Computed values

We ran r²SCAN+U on BaFeS2O8 [P-1, No. 2] and found that its rms displacement at 298 K (Ba, a) is 0.102 Å, its rms displacement at 298 K (Ba, b) is 0.101 Å, its rms displacement at 298 K (Ba, c) is 0.095 Å, its rms displacement at 298 K (Fe, a) is 0.094 Å, its rms displacement at 298 K (Fe, b) is 0.093 Å and its rms displacement at 298 K (Fe, c) is 0.087 Å. We ran r²SCAN+rVV10 on MnBa3S5 [I4/mcm, No. 140] and found that its rms displacement at 298 K (Ba, c) is 0.120 Å, its rms displacement at 298 K (Ba, perpendicular to c) is 0.107 Å, its rms displacement at 298 K (Mn, c) is 0.081 Å, its rms displacement at 298 K (Mn, perpendicular to c) is 0.106 Å, its rms displacement at 298 K (S, c) is 0.129 Å and its rms displacement at 298 K (S, perpendicular to c) is 0.122 Å. We ran r²SCAN+U on Ta2Ni2Mg2O9 [P-3c1, No. 165] and found that its rms displacement at 298 K (Mg, c) is 0.078 Å, its rms displacement at 298 K (Mg, perpendicular to c) is 0.068 Å, its rms displacement at 298 K (Ni, c) is 0.068 Å, its rms displacement at 298 K (Ni, perpendicular to c) is 0.066 Å, its rms displacement at 298 K (Ta, c) is 0.052 Å and its rms displacement at 298 K (Ta, perpendicular to c) is 0.058 Å. We ran r²SCAN+U on V3CrMg2O8 [R-3, No. 148] and found that its rms displacement at 298 K (O, c) is 0.069 Å and its rms displacement at 298 K (O, perpendicular to c) is 0.070 Å.